Calculated properties

crystal	symmetry	case	method	remark	result
amorphous In-Zn oxide (In:Zn = 1:2)	-	Zn atom (neighbours O at 1.94, 1.95 and 1.97 Å; H at 1.69 Å; nearest metal Zn at 2.88 Å; 1.69 Å from the defect) at an O vacancy holding one H (charge +1; as H on metal; the missing O was bonded to 2 In and 2 Zn; nearest metals Zn at 2.0 Å, In at 2.1 Å, Zn at 2.1 Å, In at 2.5 Å and Zn at 2.9 Å)	r2SCAN meta-GGA	such values missed their lab check; a learned potential made the glass	nuclear quadrupole coupling constant C_Q of ⁶⁷Zn -13.4 MHz; asymmetry parameter of the nuclear quadrupole interaction 0.15
CH3CH2CH3* → CH3CH2CH2* + H* on Si-terminated ZrSi2(021) (c < a < b)	-	-	harmonic transition-state theory on rev-vdW-DF2	this method missed its lab check on barriers; the barrier may be too low, as DFT didn't follow the whole path	log₁₀ of the forward rate constant kf (s⁻¹) at 200 °C -0.6; log₁₀ of the forward rate constant kf (s⁻¹) at 300 °C 1.5; log₁₀ of the forward rate constant kf (s⁻¹) at 400 °C 3.0; log₁₀(k_−1/s⁻¹), reverse step, per site with θ = 1 for each reacting adsorbate, T = 300 °C -4.5; log10 of the probability of reaction per surface impingement from the gas at 300 °C -11.3
gas-phase abstraction Sc(Me-amd)3 + H → Sc(CH3NC(CH3)NCH2)(Me-amd)2 + H2	-	Me-amd: N,N'-dimethylacetamidinate	ωB97X-D3(BJ)	-	ΔS of reaction at 1 bar and 298 K 20.9 J/(mol K); ΔZPE of reaction -9.0 kJ mol⁻¹
Si(100)-(2×1):Cl with Cl–Si–Si–Cl dimers	-	Cl atom (in Cl2S, which has no bond to the surface; bonded to S; one of 2 alike) of reacted SOCl2 (split into Cl2S (with no bond to the surface) and O (on Si)), coverage 0.85 per nm²	PBEsol ΔSCF on r2SCAN+rVV10 geometries	not checked against measurements; other products may be lower; less sure, as electrons probably drifted into a level that the hole pulls down	Cl 2p3/2 binding energy minus that of Cl bonded to S in gaseous SOCl2 -1.15 eV
reactant complex of the gas-phase ligand exchange Ru(CH3)Cp(CO)2 + Zn(C2H5)2 → Ru(C2H5)Cp(CO)2 + Zn(C2H5)(CH3)	-	singlet	ωB97M-V//ωB97X-D3(BJ)	not checked against measurements	enthalpy relative to the separated reactants at 298 K -21.2 kJ mol⁻¹
Cu-Be compound CuBe	Pm-3m, no. 221	cleavage fracture on (211) planes, cut between atomic planes 1.09 Å apart, with Cu and Be outermost on both sides	r2SCAN meta-GGA	-	dangling-bond density of the as-cut surface 91.5 per nm²; constrained (uniaxial-strain) modulus M normal to the plane 309 GPa
gas-phase dissociation Te(NEtMe)2 → Te(NEtMe) + NEtMe	-	-	PBE0-D3(BJ)//ωB97X-D3(BJ)	not checked against measurements	bond dissociation energy D_0 1.62 eV
1T-HfS2	-	C_Hf	r2SCAN+rVV10 with HSE06 band edges	such peaks were too low in GaN	photoluminescence peak energy for radiative recombination of a valence-band hole with the defect in charge state -2 0.71 eV
bare α-Al2O3(0001) slab	-	band of the C-H stretch of CH3 bonded to Si (the lower in wavenumber of 2 such; one mode per cell) at the reacting site after the step SiMe3Cl → SiMe3* + Cl*, 1.4 nm² cell	r2SCAN+rVV10	other bonds also changed, which the equation doesn't show; the product may have lower forms	average bond length for the stretching mode 1.115 Å; longitudinal interatomic force constant (Cartesian IFC) of the bond 25.3 eV/Å²
amorphous SnO2	-	reaction Sn-O + NH3 → Sn-NH2 + H-O of one molecule with one Sn-O bond, at one 2.07 Å bond picked as typical, with the attacked Sn bonded to 5 O, and the leaving O to 3 Sn at angles of 113° and 128° to the bond	r2SCAN+rVV10	a learned potential made the glass; other bonds change too; the attacked bond doesn't fully break; includes a lasting rearrangement of the glass	ZPE correction to the TS energy (relative to the gas-phase molecule and the empty glass) 0.06 eV; ZPE-corrected minus uncorrected reaction energy (both measured from the free gas and the empty glass) 0.13 eV
the reactant complex of the gas-phase protolysis WCl2F3 + HF → WClF4 + HCl	-	doublet	ωB97X-D3(BJ)	-	ΔS(298 K, 1 bar) relative to separated reactants -135.0 J/(mol K); Hirshfeld charge of the first reactant fragment -0.16 e; excess of spin-up over spin-down electrons on the first reactant's atoms 0.99
rocksalt (RS) ZnO supercell with 8.33 substitutional Li atoms per 100 cation sites and 4.17 compensating vacancies per 100 O sites	-	stress-free, one quasi-random Zn44Li4O46 cell	r2SCAN meta-GGA	not checked against measurements	unit-cell edge length a 4.260 Å
bare GaAs(110)	-	band of the Ga-O stretch of O bonded to Ga and Mo (mixed with the skeletal bend at Mo bonded to As, Cl and two O; skeletal bend at Ga bonded to three As and O; one mode per cell) at the reacting site after the step MoO2Cl2 → MoO2Cl* + Cl*, 1.4 nm² cell	r2SCAN+rVV10	the product may have lower forms	band position (harmonic approximation) 328 1/cm
amorphous In-Zn oxide (In:Zn = 2:1)	-	O atom (bonded to 3 In; 3.56 Å from the defect) at an O vacancy (charge +2; the missing O was bonded to 1 In and 3 Zn; nearest metals Zn at 1.8 Å, Zn at 2.0 Å, In at 2.7 Å, Zn at 2.7 Å and In at 3.3 Å)	r2SCAN meta-GGA	such values missed their lab check; a learned potential made the glass	¹⁷O NMR quadrupolar coupling parameter C_Q 4.28 MHz; asymmetry parameter of the nuclear quadrupole interaction 0.53
slab model of the antipolar orthorhombic Pbca Hf0.5Zr0.5O2 (001) surface (free-standing, 6 cation layers)	-	indexed on a 10.0 × 5.2 × 5.1 Å cell, Hf and Zr in alternate planes, bare, doped with 2 Y for Hf and 1 O vacancy per 53 Å² cell, dopants in the outermost cation layer	r2SCAN on r2SCAN+rVV10 geometries	the same calculation in r2SCAN+rVV10 missed its lab check; includes a lasting rearrangement of the host; includes a rearrangement of a face with the dopants in the middle	E_seg (vs. film center, negative = favorable) -0.622 eV per Y
Ti-Al compound TiAl	P4/mmm, no. 123	L10 structure, in tension along [110], other stresses relaxed	RPBE	-	true tensile stress at 1% strain 1.42 GPa; true tensile stress at 2.5% strain 3.37 GPa; true tensile stress at 5% strain 5.91 GPa
α-quartz SiO2	P3221	Al on Si's site next to S on O's site, charge +3, C1 symmetry, local vibrational mode: the only one, mainly a stretch of O-S, in a phonon gap	r2SCAN meta-GGA	its lab check passed, but had no case like this; the structure may be metastable in r2SCAN	harmonic wavenumber ν̃ 920 1/cm; ω_harm (³²S → ³⁴S at the defect S atom) 913 1/cm; harmonic vibrational frequency with ¹⁸O substituted for ¹⁶O at an O site 1.57 Å from the defect S atom 887 1/cm
CH3OH* on CH2CHCHCH2-precovered Ru(0001), 2.0 CH2CHCHCH2 nm⁻²	-	1.02 nm² cell	rev-vdW-DF2	this method missed its lab check on clean surfaces	adsorption energy (negative values indicate binding) -0.57 eV
the gas-phase dissociative electron attachment e⁻ + Ti(GeH3)(NMe2)3 → Ti(NMe2)3⁻ + GeH3	-	-	r2SCAN-D4//ωB97X-D3(BJ)	not checked against measurements; a ground state's spin is unsure	thermodynamic threshold (T = 0 K) 2.54 eV
fourth transition state in the aqueous cleavage of the Si-Si bond of SiF3-SiH(SiH3)2 (a cluster model of silicon) by water	-	3 further explicit waters, in pure water, associative path; at this point: Si-Si breaks and 2 H transfers	B3LYP-D4/C-PCM	-	Si–Si(leaving group) distance 3.254 Å; modulus of the imaginary frequency ωi 133 1/cm
bare Ge(100), with buckled dimers (p(2×2))	-	band of the Mo-O stretch of O bonded to Mo (one mode per cell) at the reacting site after the step MoO2Cl2 → MoO2Cl* + Cl*, 1.3 nm² cell	r2SCAN+rVV10	the product may have lower forms	band position (harmonic approximation) 983 1/cm
gaseous BH2Et	-	name: ethylborane	G0W0@ωB97X-D3(BJ)//ωB97X-D3(BJ)	not checked against measurements	vertical ionization energy from occupied level 8 (counted from the HOMO, degenerate levels as one) 20.9 eV; vertical ionization energy from occupied level 9 (counted from the HOMO, degenerate levels as one) 24.4 eV
amorphous In-Ga-Zn oxide (In:Ga:Zn = 1:1:2)	-	O atom (neighbours Zn at 1.87 Å (which has 3 O), Zn at 2.06 Å (4 O), In at 2.23 Å (5 O), In at 2.30 Å (5 O); 3.11 Å from the defect) at an O vacancy (charge +2; the missing O was bonded to 2 In and 2 Zn; nearest metals Zn at 2.3 Å, In at 2.3 Å, In at 2.4 Å, Zn at 2.9 Å and Zn at 3.2 Å), 1 eV broadening, energy scale calibrated to ZnO's measured peak	r2SCAN with a full core hole	such values missed their lab check; a learned potential made the glass; includes a lasting rearrangement of the glass	oxygen K-edge XAS onset (0.25 Mb cross-section threshold) 531.82 eV; O K-edge XAS intensity-weighted average energy (IWAE, 528–548 eV) 538.14 eV; position of the 1st of 4 absorption peaks at the O K edge 533.6 eV; O K-edge NEXAFS peak energy (2nd peak out of 4) 536.3 eV; oxygen K-edge NEXAFS peak position (3rd peak out of 4) 539.0 eV; photon energy of the 4th of 4 absorption maxima at the oxygen K edge 543.6 eV
aluminum arsenide (AlAs)	F-43m, no. 216	interstitial H at the core of the 90° Shockley partial dislocation with As core atoms, Burgers vector 1/6⟨112⟩, line along ⟨110⟩, glide plane (111), core structure: glide set, with the double-period reconstruction, one defect per 16.1 Å of line	HSE06 on r2SCAN geometries	the same calculation in r2SCAN missed its lab check in Si; includes the potential of a charged line, which depends on the cell	segregation energy to the dislocation for charge state -1, sign chosen so that positive means attraction 1.28 eV; segregation energy to the dislocation for charge state +1, sign chosen so that positive means attraction 0.04 eV
amorphous InGaZnO_x (In/Ga/Zn molar ratio 2/1/3)	-	Zn atom (neighbours O at 1.96, 2.11, 2.15, 2.18 and 2.18 Å; nearest metal Ga at 2.84 Å; 2.64 Å from the defect) at interstitial H (charge +1; as a hydroxyl; nearest metals Zn at 2.4 Å, Ga at 2.4 Å, In at 2.4 Å, Zn at 2.6 Å and In at 2.7 Å)	LAK ΔSCF on r2SCAN geometries	not checked against measurements; a learned potential made the glass; includes a lasting rearrangement of the glass; without the cell's charged background, about 0.2 eV higher per unit of positive charge	ΔEB(Zn 2p) with respect to the pristine-film Zn average 0.42 eV
one Pb atom on free-standing graphene with a six-atom hole (one ring) whose 6 rim atoms each carry one F	-	-	rev-vdW-DF2 on r2SCAN+rVV10 geometries	the same calculation in r2SCAN+rVV10 missed its lab check; a lower state that displaces an atom of the sheet isn't counted	adsorption energy at the most stable site, relative to the isolated atom (positive = bound) 0.72 eV; energy of the most strongly bound site measured from the adatom state on the pristine sheet -0.25 eV
monoclinic ZrO2	P21/c, no. 14	vanadium-for-Zr substitution, in its lowest form at each charge	r2SCAN meta-GGA	not checked against measurements	minimum eigenvalue of the elastic dipole tensor P(q = +1), electron chemical potential at the VBM (positive for a defect that expands the host) -14.4 eV; middle of the three eigenvalues of the elastic dipole P, charge state q = +1, Fermi level pinned at the VBM, P > 0 for expansion -5.8 eV; largest principal value of the elastic dipole tensor in charge state +1 with the Fermi level at the VBM (positive for lattice expansion) 3.1 eV
elementary step H2(ads) + Br(ads) → HBr(ads) + H(ads) on Mo/Si-terminated tetragonal MoSi2(110)	-	-	rev-vdW-DF2	this method missed its lab check; the top lies below the separated reactants or products	reaction barrier referenced to the separately adsorbed reactants 1.38 eV
lone Bi adatom on stepped Au(111) at the B step (triangular microfacet)	-	-	r2SCAN+rVV10	-	dNN(Au) at the step foot 2.85 Å; atoms-in-molecules (Bader) charge at the step foot 0.60 e; Hirshfeld spin moment, absolute value, at the step's foot 0.00 μB
gaseous Ge(GeH3)Cl3	-	name: trichloro(germyl)germane	G0W0@ωB97X-D3(BJ)//ωB97X-D3(BJ)	-	vertical ionization energy from occupied level 7 (counted from the HOMO, degenerate levels as one) 17.6 eV; vertical ionization energy from occupied level 8 (counted from the HOMO, degenerate levels as one) 19.7 eV
non-crystalline Ga-Zn oxide of metal composition Ga:Zn = 5:1	-	O atom (bonded to 2 Ga and 1 Zn; 3.31 Å from the defect) at an O vacancy (charge 0; the missing O was bonded to 3 Ga; nearest metals Ga at 1.5 Å, Ga at 1.5 Å, Ga at 2.4 Å, Ga at 2.9 Å and Ga at 3.3 Å)	HSE06 on r2SCAN geometries	such values missed their lab check; a learned potential made the glass	¹⁷O NMR quadrupolar coupling parameter C_Q 4.80 MHz
β-Si3N4	P63/m	B on Si's site next to Si on N's site, on the N site with 3 Si neighbours at a mean 1.73 Å, net spin 0 μB at charge 0 and 1 μB at charge -1	DD-r2SCAN	the same atoms are lower as another defect; one charge is never the lowest (negative U); such values missed their lab check	emission FWHM at 0 K for hole capture in charge state -1 0.45 eV